First-principles data

Calculations on SnON (space group #12) with r2SCAN+SOC yield a spin splitting of the valence band of 0.00 meV, a spin-splitting parameter α of the valence band of 0.00 eV Å, a conduction-band spin splitting of 0.00 meV and a CB spin-splitting coefficient α of 0.00 eV Å.
Calculations on Hg2Zn2O2(SO4)2·H2O (space group #57) with r2SCAN+SOC yield a spin splitting of the valence band of 0.00 meV, a spin-splitting parameter α of the valence band of 0.00 eV Å, a conduction-band spin splitting of 0.00 meV and a CB spin-splitting coefficient α of 0.00 eV Å.
Calculations on SnYKBr6 (space group #163) with r2SCAN+SOC yield a spin splitting of the valence band of 0.00 meV, a spin-splitting parameter α of the valence band of 0.00 eV Å, a conduction-band spin splitting of 0.00 meV and a CB spin-splitting coefficient α of 0.00 eV Å.
With r2SCAN+SOC, we obtain for Tl3AsSe4 (space group #62) a spin splitting of the valence band of 0.00 meV, a spin-splitting parameter α of the valence band of 0.00 eV Å, a conduction-band spin splitting of 0.00 meV and a CB spin-splitting coefficient α of 0.00 eV Å.
Calculations on MoTiHgO6 (space group #143) with r2SCAN+SOC yield a spin splitting of the valence band of 0.00 meV and a conduction-band spin splitting of 39 meV.
With r2SCAN+SOC, we obtain for C5H7I3N2 (space group P-1) a spin splitting of the valence band of 0.00 meV, a spin-splitting parameter α of the valence band of 0.00 eV Å, a conduction-band spin splitting of 0.00 meV and a CB spin-splitting coefficient α of 0.00 eV Å.
Calculations on Ag5LaF8 (space group #119) with r2SCAN+SOC yield a spin splitting of the valence band of 10 meV and a conduction-band spin splitting of 0.00 meV.
With r2SCAN+SOC, we obtain for C12H9BrCl2N2O4 (space group P-1) a spin splitting of the valence band of 0.00 meV, a spin-splitting parameter α of the valence band of 0.00 eV Å, a conduction-band spin splitting of 0.00 meV and a CB spin-splitting coefficient α of 0.00 eV Å.
Calculations on LiSi2BO6 (space group P21) with r2SCAN+SOC yield a spin splitting of the valence band of 0.00 meV and a conduction-band spin splitting of 0.00 meV.
Calculations on C10H4Cl2N2S (space group P-1) with r2SCAN+SOC yield a spin splitting of the valence band of 0.00 meV, a spin-splitting parameter α of the valence band of 0.00 eV Å, a conduction-band spin splitting of 0.00 meV and a CB spin-splitting coefficient α of 0.00 eV Å.
With r2SCAN+SOC, we obtain for BaCa2Ge3O9 (space group P-1) a spin splitting of the valence band of 0.00 meV, a spin-splitting parameter α of the valence band of 0.00 eV Å, a conduction-band spin splitting of 0.00 meV and a CB spin-splitting coefficient α of 0.00 eV Å.
Calculations on CuK3Cs2Sb2 (space group #166) with r2SCAN+SOC yield a spin splitting of the valence band of 0.00 meV, a spin-splitting parameter α of the valence band of 0.00 eV Å, a conduction-band spin splitting of 0.00 meV and a CB spin-splitting coefficient α of 0.00 eV Å.
With r2SCAN+SOC, we obtain for C10H11BrN4 (space group #2) a spin splitting of the valence band of 0.00 meV, a spin-splitting parameter α of the valence band of 0.00 eV Å, a conduction-band spin splitting of 0.00 meV and a CB spin-splitting coefficient α of 0.00 eV Å.
With r2SCAN+SOC, we obtain for La2CoInO6 (space group P21/c) a spin splitting of the valence band of 0.00 meV, a spin-splitting parameter α of the valence band of 0.00 eV Å, a conduction-band spin splitting of 0.00 meV and a CB spin-splitting coefficient α of 0.00 eV Å.
With r2SCAN+SOC, we obtain for Sr2MgPuO6 (space group P21/c) a spin splitting of the valence band of 0.00 meV, a spin-splitting parameter α of the valence band of 0.00 eV Å, a conduction-band spin splitting of 0.00 meV and a CB spin-splitting coefficient α of 0.00 eV Å.
With r2SCAN+SOC, we obtain for Y2GeO5 (space group #14) a spin splitting of the valence band of 0.00 meV, a spin-splitting parameter α of the valence band of 0.00 eV Å, a conduction-band spin splitting of 0.00 meV and a CB spin-splitting coefficient α of 0.00 eV Å.
Calculations on PbC12N4H10Cl2 (space group #2) with r2SCAN+SOC yield a spin splitting of the valence band of 0.00 meV, a spin-splitting parameter α of the valence band of 0.00 eV Å, a conduction-band spin splitting of 0.00 meV and a CB spin-splitting coefficient α of 0.00 eV Å.
With r2SCAN+SOC, we obtain for KClF4 (space group #140) a spin splitting of the valence band of 0.00 meV, a spin-splitting parameter α of the valence band of 0.00 eV Å, a conduction-band spin splitting of 0.00 meV and a CB spin-splitting coefficient α of 0.00 eV Å.
Calculations on K3MgIn3Cl8 (space group R-3m) with r2SCAN+SOC yield a spin splitting of the valence band of 0.00 meV, a spin-splitting parameter α of the valence band of 0.00 eV Å, a conduction-band spin splitting of 0.00 meV and a CB spin-splitting coefficient α of 0.00 eV Å.
Calculations on MgTiNi2Sb2 (space group I-42d) with r2SCAN+SOC yield a spin splitting of the valence band of 0.00 meV, a spin-splitting parameter α of the valence band of 0.06 eV Å, a conduction-band spin splitting of 0.00 meV and a CB spin-splitting coefficient α of 0.11 eV Å.
Calculations on brannerite-type V2MgO6 with r2SCAN+SOC yield a spin splitting of the valence band of 0.00 meV, a spin-splitting parameter α of the valence band of 0.00 eV Å, a conduction-band spin splitting of 0.00 meV and a CB spin-splitting coefficient α of 0.00 eV Å.
With r2SCAN+SOC, we obtain for Ac3YRb4O8 (space group #166) a spin splitting of the valence band of 0.00 meV, a spin-splitting parameter α of the valence band of 0.00 eV Å, a conduction-band spin splitting of 0.00 meV and a CB spin-splitting coefficient α of 0.00 eV Å.
With r2SCAN+SOC, we obtain for CsCd2Cl5 (space group Cmcm) a spin splitting of the valence band of 0.00 meV, a spin-splitting parameter α of the valence band of 0.00 eV Å, a conduction-band spin splitting of 0.00 meV and a CB spin-splitting coefficient α of 0.00 eV Å.
Calculations on NpScSrO6 (space group #163) with r2SCAN+SOC yield a spin splitting of the valence band of 0.00 meV, a spin-splitting parameter α of the valence band of 0.00 eV Å, a conduction-band spin splitting of 0.00 meV and a CB spin-splitting coefficient α of 0.00 eV Å.